DFT results

[DFT-LDA] Br3RbSn (space group R-3c): V/N = 34.6 Å³ per atom
[rVV10] Mo3S6Te2W (space group P3m1), (0001)-plane biaxial strain: +2.4%: V/N = 21.2 Å³ per atom
[rVV10] Br3HgLi (space group C2/m): V/N = 29.2 Å³ per atom
[r2SCAN meta-GGA] HfO4Sn (space group C2/c): V/N = 11.3 Å³ per atom